Computed values

Within DFT-PBEsol, Au5 Y1 (F-43m) is found to have an electronic DOS in a window of about ±0.4 eV centered on the Fermi energy of 0.482 states/eV per atom, a Hill shear modulus of 37.29 GPa, a Hill-averaged Young's modulus of 103.0 GPa, an elastic modulus C11 of 186.6 GPa, an elastic modulus C12 of 124.1 GPa and an elastic modulus C44 of 41.95 GPa.